Calculated properties

Q: What does HSE06+D3(BJ) give for Ta2CSeS in P2/m?
A: The cell volume per atom is 15.6 A^3/atom.